- Be₂CsBO₃F₂ (space group #155): GGA-PBE lattice constant a 4.493 Å, lattice constant c 21.88 Å, density 3.226 g/cm³, mean distance to the nearest neighbour 1.640 Å; vs expt.: a = 4.439, c = 21.125 Å (single crystal)